{"compound": "MAX-phase GaNTi2", "system": "+0.75% uniaxial strain along [0001]", "method": "TASK", "calculated bandgap energy [eV]": 0.0}